Computed values

Formula	Space group	Case	Functional	Remark	Indium-115 quadrupole coupling constant eQV_zz/h [MHz]	Atomic spin population (Voronoi partitioning) [electrons]
bixbyite In2O3	Ia-3	Mg on In's site next to Si on In's site, charge +1, spin 1/2, on the In site with 6 O at a mean 2.18 Å and the In site with 6 O at a mean 2.19 Å, about C1 symmetry, nucleus: In with 6 O at 2.13 to 2.34 Å, 2.13 Å from the atom with the most spin	PBEsol on HSE06 geometries	a lower, rearranged state exists	89.2	-0.008
rutile SnO₂	-	substitutional indium impurity at the tin site (In_Sn), charge 0, spin 1/2, about Cs symmetry, nucleus: In with 6 O at 2.09 to 2.29 Å, part of the defect, 2.29 Å from the atom with the most spin	r²SCAN on HSE06 geometries	-	139	-0.005
InGaZnO₄	P2/m, No. 10	tungsten–magnesium complex (W_In–Mg_Zn), Ga and Zn ordered in rows, charge +2, spin 1/2, on the In site with 6 O at a mean 2.19 Å, about C1 symmetry, nucleus: In with 6 O at 2.13 to 2.31 Å, 3.33 Å from the atom with the most spin	r²SCAN on HSE06 geometries	sensitive to the k-mesh	146	0.003
monoclinic HfO2	P21/c	In on Hf's site next to Ta on Hf's site, charge -1, spin 1/2, about C1 symmetry, nucleus: In with 7 O at 2.11 to 2.41 Å, part of the defect, 3.27 Å from the atom with the most spin	PBEsol on HSE06 geometries	-	77.3	0.011
ZnO	-	indium–copper complex (In_Zn–Cu_Zn), charge +1, spin 1/2, about C1 symmetry, nucleus: In with 4 O at 2.03 to 2.06 Å, part of the defect, 3.39 Å from the atom with the most spin	r²SCAN on HSE06 geometries	-	-66.6	0.000